Co5Al (P4/mmm) by DFT-PBEsol → density 8.187 g/cm³, average nearest-neighbor distance ⟨dNN⟩ 2.405 Å, lattice parameter a 2.849 Å, unit-cell edge length c 8.039 Å, mean bond length between the Co site and its 10 nearest neighbours 2.462 Å
EuLaMn2O6 (P4/mmm) by DFT (r2SCAN) → magnetization M 1.40 μB/atom
CrSb2Ti6 (Amm2), at 12 GPa by DFT-PBEsol (remark: doubtful: the average over energy may be far from the value at the Fermi level itself, and can even change the other way) → electronic DOS in a window of about ±0.2 eV centered on the Fermi energy 1.060 states/eV per atom
CrCu2Ni5 (I4/mmm) by DFT (r2SCAN) → vt (polycrystal) 3.194 km s⁻¹, Debye temperature from elastic wave velocities 478.2 K
Hf2Ti2IrCu (P4/mmm), -1.2% biaxial strain in the (001) plane by hybrid DFT (HSE06) → electronic DOS in a window of about ±0.2 eV centered on the Fermi energy 0.353 states/eV per atom
Cd2GaLiSe4 (I-4) by DFT (LDA) → computed energy gap 1.33 eV
Ca3Y (Cmmm) by optB88-vdW → electronic DOS in a window of about ±0.2 eV centered on the Fermi energy 1.935 states/eV per atom, ⟨vF⟩ 1.429 10⁵ m/s
CsPZn (P-6m2) by DFT-PBEsol → formation enthalpy -0.41 eV atom⁻¹
PbS3Sn (P4/mbm) by DFT (r2SCAN) → V/N 23.8 Å³/atom
A-lanthanum oxide by DFT-PBEsol → ε(0) 26.2 [expt.: static permittivity 30 (approximate)]
CaMo2O8Pb (I-4) by hybrid DFT (HSE06) → electron effective mass m* 1.76 m_e
MgIr2Sn2 (P4/nmm) by DFT-PBEsol → total-energy difference E − E_P-3m1 198.5 meV atom⁻¹
Co3Ta (I4/mmm) by PET-OMat-S (machine-learned potential) → formation enthalpy -0.20 eV atom⁻¹
BaCdGa2Zn (Imm2) by DFT-PBEsol → bulk elastic modulus 51 GPa
Ga2MgPt4Zr (Amm2) by MACE-MPA-0 (machine-learned potential) → bulk elastic modulus 141 GPa
Hf3Ge2 (P4/mbm), -1.2% biaxial strain in the (001) plane by DFT-PBEsol → electronic DOS in a window of about ±0.2 eV centered on the Fermi energy 0.687 states/eV per atom, E_strain 4.549 meV atom⁻¹, average in-plane stress (σxx + σyy)/2 (tensile > 0) -2.958 GPa
C10H10Cl4N2Pt (C2/m) by r2SCAN+rVV10+SOC → electron effective mass m* 2.68 m_e
Pb3S2Se2Zn (P3m1) by DFT (r2SCAN) → electron effective mass m* 0.53 m_e
Co7Cu2Y3 (R-3m) by DFT-PBEsol → computed energy gap 0.00 eV
C2Cl16Si6 (P-1), at 3 GPa by revPBE0 → computed minimum direct band gap 6.674 eV
AlCo2Sn2 (P-3m1) by r2SCAN+rVV10 → V/N 15.7 Å³/atom
Cs4MgCdPb2 (C2/m) by DFT (r2SCAN) → formation enthalpy -0.27 eV atom⁻¹
Pb4Se2SnTe3 (R-3m) by DFT-PBEsol → formation enthalpy -0.41 eV atom⁻¹
CCdFNaO3 (P-6m2) by r2SCAN+D4 → V/N 13.0 Å³/atom
Hf3ZrAs4O2 (Amm2) by MACE-MPA-0 (machine-learned potential) → VRH shear modulus G 13.11 GPa, isotropic Young's modulus in the Voigt–Reuss–Hill (VRH) scheme 36.76 GPa, VRH Poisson's ratio 0.403, speed of sound (longitudinal, polycrystalline) 3.778 km s⁻¹, vt (polycrystal) 1.526 km s⁻¹, Debye temperature from elastic wave velocities 168.9 K
Ag5Si2Y2 (P4/mmm) by DFT (r2SCAN) → electronic DOS in a window of about ±0.2 eV centered on the Fermi energy 0.480 states/eV per atom
Ba2S6SnTe (Pmn2_1) by DFT (r2SCAN) → hole effective mass (harmonic mean over directions) 0.947 m_e
Br5GaNa4 (C2/m) by hybrid DFT (HSE06) → mean bond length between the Br site and its 6 nearest neighbours 3.038 Å
AlPRb (C2/m) by DFT (LDA) → hole effective mass (harmonic mean over directions) 0.440 m_e
C2LaZr (R-3m), on the lattice of LaZrN2 by DFT (r2SCAN) → electronic DOS in a window of about ±0.2 eV centered on the Fermi energy 0.690 states/eV per atom, ⟨vF⟩ 3.959 10⁵ m/s
niobium diselenide (Fmm2) by LAK → electronic DOS in a window of about ±0.2 eV centered on the Fermi energy 0.903 states/eV per atom, ⟨vF⟩ 2.327 10⁵ m/s
HfTa7 (P4/mmm) by MACE-MPA-0 (machine-learned potential) → V/N 18.7 Å³/atom